Calculated properties

Q: What does PBEsol give for Nb substituting for Mo (site 1 of 3) in WMo7 (R-3m) (1 in 28)?
A: The substitution energy is -0.39 eV.

Q: What does PBEsol give for Ga-site Cd (site 3 of 5) in ordered GaP<sub>0.8</sub>Sb<sub>0.2</sub> (Cm) (substitution level 1/15)?
A: The substitution energy is 0.84 eV.

Q: What does MACE-MPA-0 (machine-learned potential) give for Cd substituting for Pd in Pd2B (Pnnm) (1 in 16) (remark: doubtful: it relaxed to a cell whose proportions differ from the given one's by over 8%)?
A: The substitution energy is 1.37 eV.

Q: What does PET-OMat-S (machine-learned potential) give for Ta-site In in α-Ta<sub>2</sub>C (P-3m1) (substitution level 1/18)?
A: The substitution energy is 3.25 eV.

Q: What does PBEsol give for Ir-site Nb in Ca<sub>4</sub>IrO<sub>6</sub> (R-3c) (substitution level 1/4)?
A: The substitution energy is -6.29 eV.

Q: What does r2SCAN give for Sn substituting for Sc (site 3 of 3) in Sc5InN6 (P2/m) (1 in 10)?
A: The substitution energy is 5.59 eV.

Q: What does r2SCAN give for vanadium-site Ti in Ba<sub>3</sub>V<sub>2</sub>O<sub>8</sub> (R-3m) (substitution level 1/4)?
A: The substitution energy is 1.93 eV.

Task: estimate the HSE06 result for Zn-site Cu in AgZn<sub>2</sub>Ga (P4/mmm) (substitution level 1/16) (remark: doubtful).
Answer: substitution energy -0.21 eV

Q: What does r2SCAN-L give for V substituting for Ti in Zr2TiSi2 (P4/mbm) (1 in 6) (remark: doubtful: it includes the strain energy of another functional's geometry)?
A: The substitution energy is 0.48 eV.

Task: estimate the BEEF-vdW result for As-site Se (site 3 of 4) in InGa<sub>5</sub>N<sub>2</sub>As<sub>4</sub> (Pm) (substitution level 1/8) (remark: doubtful: it includes the strain energy of another functional's geometry).
Answer: substitution energy -0.42 eV

Q: What does rVV10 give for Se-site P (site 7 of 8) in HfZr<sub>2</sub>TiSe<sub>8</sub> (P3m1) (substitution level 1/32)?
A: The substitution energy is 1.62 eV.

Task: estimate the PBEsol result for Sc-site Pb (site 2 of 4) in YSc<sub>4</sub>InN<sub>6</sub> (Pm) (substitution level 1/16).
Answer: substitution energy 6.78 eV